* wolframite-type GaNbO4, gap: HSE06, wavelength: 193, period: 100, width: 30, height: 150: an index that was given by hand (remark: with an index that was given by hand) ER of the wire-grid polarizer (WGP) at 193 nm 56.4 dB, transmittance of the wire-grid polariser at a wavelength of 193 nm 28 %, refractive index n of the film at 193 nm 2.21, imaginary part of the film's refractive index at 193 nm 1.19
* KBa11Ru3OsH24O3F [Pm]: Meep, on r2SCAN with the gap of HSE06 ER of the wire-grid polarizer (WGP) at 193 nm 44.2 dB
* CdZn3Mn4S8 (cadmium zinc manganese sulfide) [P1]: Meep, on r2SCAN with the gap of HSE06 ER of the wire-grid polarizer (WGP) at 193 nm 39.8 dB, transmittance of the wire-grid polariser at a wavelength of 193 nm 26 %
* SbOCl [R-3]: Meep, on r2SCAN+rVV10 with the gap of HSE06 ER of the wire-grid polarizer (WGP) at 193 nm 38.3 dB, transmittance of the wire-grid polariser at a wavelength of 193 nm 27 %